Simulation summary

r2SCAN run on amorphous InGaZnO4 cooled from the melt at 3 K/ps, Ga atom (bonded to 4 O; 2.86 Å from the defect) at an O vacancy (charge 0; the missing O was bonded to 1 Ga and 2 Zn; nearest metals Ga at 1.4 Å, Zn at 1.8 Å, Zn at 1.9 Å, Ga at 2.9 Å and Ga at 3.0 Å) (remark: such values missed their lab check; a learned potential made the glass) finished: ⁷¹Ga quadrupolar coupling constant C_Q = -13.1 MHz, asymmetry ηQ of the quadrupole coupling tensor = 0.51